Calculated properties

With DFT-LDA, we obtain for ordered Mn₃Al₀.₅Ga₀.₅ (P4/mmm) a net magnetic moment of 0.57 μB per atom.